DFT results

compound & symmetry & theory & result \\
\hline
Gd3Mg3InGa2 & P-62m & r2SCAN & electric field gradient Vzz at Gd 12.6 ×10²¹ V/m²; ηQ(Gd) 0.96; magnitude of e²qQ/h at the Gd site 388 MHz; maximum gadolinium nuclear quadrupole resonance (NQR) frequency 222 MHz; electric field gradient Vzz at Mg -0.24 ×10²¹ V/m²; ηQ(Mg) 0.87 \\
PbCsI2F & P4/mmm, no. 123 & r2SCAN+rVV10 shifted to the HSE06 gap & n(0) 2.14; electronic contribution to the dielectric constant 4.60; refractive index at 589 nm 2.41; long-wavelength Δn 0.463; birefringence (λ = 589 nm) 0.762; direct absorption onset at α = 1 μm⁻¹ 2.22 eV \\
NaAlO2 & Pna21 & r2SCAN & electric field gradient Vzz at Na -0.89 ×10²¹ V/m²; ηQ(Na) 0.52; magnitude of e²qQ/h at the Na site 2.24 MHz; maximum sodium nuclear quadrupole resonance (NQR) frequency 1.17 MHz; electric field gradient Vzz at Al 0.21 ×10²¹ V/m²; ηQ(Al) 0.84 \\
La4PtZn3 & P4/mmm & r2SCAN & La–Pt nearest-neighbor distance 3.16 Å; La–Zn nearest-neighbor distance 3.22 Å \\
ZnLa6Se5 & C2/m, no. 12 & r2SCAN+rVV10 & Re(ε) at 633 nm -1.7; optical dielectric constant (imaginary part, 633 nm) 5.0 \\
kononovite (NaMgSO4F) & - & r2SCAN & electric field gradient Vzz at Na -1.54 ×10²¹ V/m²; ηQ(Na) 0.81; magnitude of e²qQ/h at the Na site 3.87 MHz; maximum sodium nuclear quadrupole resonance (NQR) frequency 2.14 MHz; electric field gradient Vzz at Mg -2.74 ×10²¹ V/m²; ηQ(Mg) 0.28 \\
Y2CaPo4 & P2/m, no. 10 & r2SCAN+rVV10 & electric field gradient Vzz at Ca -0.96 ×10²¹ V/m²; ηQ(Ca) 0.13; magnitude of e²qQ/h at the Ca site 0.949 MHz; maximum calcium nuclear quadrupole resonance (NQR) frequency 0.203 MHz \\
AlZn3Sr2Ge4 & P-4m2, no. 115 & r2SCAN & interband ε2 at 0.5 eV 20; interband ε2 at 0.75 eV 13; interband ε2 at 1 eV 12; interband ε2 at 1.25 eV 11; interband ε2 at 1.5 eV 12; interband ε2 at 2 eV 19 \\